Calculated properties

RuPt (P4/nmm), (001) surface; r²SCAN; work function Φ 5.36 eV
Lu2OsAl3 (P6_3/mmc), (10-10) surface; r²SCAN; work function Φ 3.39 eV
MnFe (Pmma), (100) surface; r²SCAN; work function Φ 4.43 eV
ErNiAl4Ge2 (R-3m), (0001) surface, spin-unpolarized; LDA; work function Φ 2.80 eV
Rh5IrSe8 (P2/m), (101) surface; r²SCAN; work function Φ 5.04 eV
MoB4 (molybdenum tetraboride) (R-3m), (10-17) surface; LDA; work function Φ 5.14 eV
ScSnO2 (R-3m), (01-12) surface; r²SCAN; work function Φ 3.83 eV
Ni5Cu2Zn6 (I-43m), (100) surface, spin-unpolarized; r²SCAN; work function Φ 4.54 eV